Simulation summary

formula & case & theory & remark & result \\
\hline
transition state in the aqueous oxidation of the Ge-Ge bond of GeH3-GeH3 (a cluster model of germanium) by ClO⁻ & 3 further explicit waters, etchant at 1 mol/L, one-step oxidation; at this point: 2 Ge-O bonds form, Ge-Ge breaks and O-Cl breaks & ωB97M-V/SMD//B3LYP-D4 & - & Wiberg bond index of the Ge–Ge bond to the leaving group 0.71; central Ge atomic charge (IAO) 0.23 e; IAO charge on the leaving Ge 0.47 e; Wiberg index for the partially formed Ge-O bond 0.19 \\
transition state in the aqueous oxidation of the Ge-Ge bond of Ge(GeH3)3-GeH3 (a cluster model of germanium) by ClO⁻ & 3 further explicit waters, etchant at 1 mol/L, one-step oxidation; at this point: 2 Ge-O bonds form, Ge-Ge breaks and O-Cl breaks & ωB97M-V/SMD//B3LYP-D4 & - & Wiberg bond index of the Ge–Ge bond to the leaving group 0.72; central Ge atomic charge (IAO) -0.08 e; IAO charge on the leaving Ge 0.45 e; Wiberg index for the partially formed Ge-O bond 0.17 \\
second transition state in the aqueous cleavage of the Ge-Ge bond of GeH(GeH3)2-GeH3 (a cluster model of germanium) by HF2⁻ with NH4⁺ & 3 further explicit waters, etchant at 1 mol/L, its parts already together, direct path with no adduct; at this point: H transfer & ωB97M-V/SMD//B3LYP-D4 & the vibrations don't confirm a saddle & Wiberg bond index of the Ge–Ge bond to the leaving group 0.04; central Ge atomic charge (IAO) 0.57 e; IAO charge on the leaving Ge -0.23 e \\
transition state in the aqueous oxidation of the Ge-Ge bond of Ge(OGeH3)(GeH3)2-GeH3 (a cluster model of germanium under its native oxide) by H2O2 & 3 further explicit waters, etchant at 1 mol/L, one-step oxidation; at this point: 2 Ge-O bonds form, Ge-Ge breaks and O-O breaks & ωB97M-V/SMD//B3LYP-D4 & - & Wiberg bond index of the Ge–Ge bond to the leaving group 0.74; central Ge atomic charge (IAO) 0.55 e; IAO charge on the leaving Ge 0.29 e; Wiberg index for the partially formed Ge-O bond 0.36 \\